Simulation summary

PBEsol+D3 gives BaMgO2 (P4/nmm) (remark: doubtful: it includes the strain energy of another functional's geometry) a formation enthalpy of -2.69 eV per atom.
DFT-HSE06 gives HfNb2Ga2 (P4/mbm) (remark: doubtful: it includes the strain energy of another functional's geometry) a formation enthalpy of -0.49 eV per atom.
DFT-PBEsol predicts that RbKBi2O4 (C2) has a formation enthalpy of -1.39 eV per atom.
DFT-r2SCAN gives SrCaRuCuO6 (R3) (remark: doubtful) a formation enthalpy of -1.91 eV per atom.
optB88-vdW predicts that Sc2Co4MgZn (Amm2) (remark: doubtful: it includes the strain energy of another functional's geometry) has a formation enthalpy of -0.20 eV per atom.
SevenNet-0 (machine-learned potential) gives TiNbCN (I41md) a formation enthalpy of -1.10 eV per atom.
DFT-PBEsol predicts that K2Li2HfSe4 (C2/m) has a formation enthalpy of -1.31 eV per atom.
DFT-HSE06 predicts that Zr5TiZn6 (Cmmm) (remark: doubtful: it includes the strain energy of another functional's geometry) has a formation enthalpy of -0.27 eV per atom.
DFT-PBEsol predicts that W3TaNb2Pt6 (C2/m) has a formation enthalpy of -0.45 eV per atom.
PET-OMat-S (machine-learned potential) predicts that a 2D sheet of PdSnSe4 (P2/m) (1-layer slab) (remark: doubtful: it includes the strain energy of another functional's geometry) has a formation enthalpy of -0.31 eV per atom.
DFT (LDA) gives YInSe2 (R3m) (remark: doubtful: it includes the strain energy of another functional's geometry) a formation enthalpy of -1.25 eV per atom.
DFT (LDA) gives NaLiMnI2Br2 (C2) (remark: doubtful: it includes the strain energy of another functional's geometry) a formation enthalpy of -1.15 eV per atom.
DFT (LDA) predicts that ordered V2Al0.5Ga2.5 (P1) (remark: doubtful: it includes the strain energy of another functional's geometry) has a formation enthalpy of -0.19 eV per atom.
WC gives Y2CuTe (Cmcm) (remark: doubtful: it includes the strain energy of another functional's geometry) a formation enthalpy of -0.78 eV per atom.
WC predicts that Cu8Li3Zn3 (C2/m) (remark: doubtful: it includes the strain energy of another functional's geometry) has a formation enthalpy of -0.07 eV per atom.
DFT-PBEsol predicts that MnFe3Pt4Ni8 (Pmm2) has a formation enthalpy of -0.14 eV per atom.
DFT-HSE06 gives Ta12FeOsRu2 (Cm) a formation enthalpy of -0.19 eV per atom.
DFT-PBEsol predicts that ordered AlTe0.75S0.25 (Pm-3m) has a formation enthalpy of -0.24 eV per atom.
DFT-PBEsol predicts that Rb2KCu3As2 (R-3m) has a formation enthalpy of -0.23 eV per atom.
DFT (LDA) gives Be2SnSiSb3As (P1) (remark: doubtful: it includes the strain energy of another functional's geometry) a formation enthalpy of 0.02 eV per atom.
r2SCAN+rVV10 predicts that a sheet of CoAlCl6 (C2) (1 layer) has a formation enthalpy of -1.36 eV per atom.
DFT-PBEsol predicts that CaPt2GaSi (P4/nmm) has a formation enthalpy of -0.95 eV per atom.
TM predicts that NbCr6Sn5Ge (P-6m2) (remark: doubtful: it includes the strain energy of another functional's geometry) has a formation enthalpy of 0.06 eV per atom.
r2SCAN+rVV10 predicts that Ti5NiGa4 (P4/mmm) (remark: doubtful: it includes the strain energy of another functional's geometry) has a formation enthalpy of -0.51 eV per atom.